Computed values

1. NiRhCa in #74: PET-OMat-S (machine-learned potential) (remark: without LO-TO splitting) ω_max(Γ) 247 cm^-1
2. YIn₂ScN₄ in #160: PBEsol (remark: without LO-TO splitting) ω_max(Γ) 589 cm^-1
3. HfSH2 in Pmn21, on the lattice of HfSeH2: MACE-MPA-0 (machine-learned potential) (remark: without LO-TO splitting) ω_max(Γ) 1306 cm^-1
4. rutile vanadium dioxide, biaxial ε∥ = +0.75%, (110) plane: r2SCAN (remark: without LO-TO splitting) ω_max(Γ) 628 cm^-1; vs observed: unstrained VO2 (low-temperature phase, P21/c): highest zone-centre phonon 710 cm⁻¹ (infrared-active, E perpendicular to a_m, infrared spectroscopy)
5. TiCsO₆I in #149, biaxial ε∥ = -3%, (0001) plane: PBEsol (remark: without LO-TO splitting) ω_max(Γ) 692 cm^-1
6. B₃GaN₄ in #156: SevenNet-0 (machine-learned potential) (remark: without LO-TO splitting) ω_max(Γ) 1133 cm^-1
7. Ta2Co in I4/mcm: HSE03 (remark: without LO-TO splitting) ω_max(Γ) 328 cm^-1
8. Pt₂W in #71: PBEsol (remark: without LO-TO splitting) ω_max(Γ) 190 cm^-1
9. Mg₆Ni₃RhCo₂ in #71, biaxial ε∥ = -1%, (001) plane: PET-MAD-S 1.6 (machine-learned potential) (remark: without LO-TO splitting) ω_max(Γ) 355 cm^-1
10. ordered Mg₀.₂₅Hg₀.₇₅Se₀.₂₅Te₀.₇₅ in #160: PET-MAD-S 1.6 (machine-learned potential) (remark: without LO-TO splitting) ω_max(Γ) 268 cm^-1
11. TiTa2Cr in P4/mmm: r2SCAN (remark: without LO-TO splitting) ω_max(Γ) 246 cm^-1
12. In4AlPAs4 in Imm2, +3% uniaxial strain along [100], other dimensions held: HSE06 (remark: without LO-TO splitting) ω_max(Γ) 345 cm^-1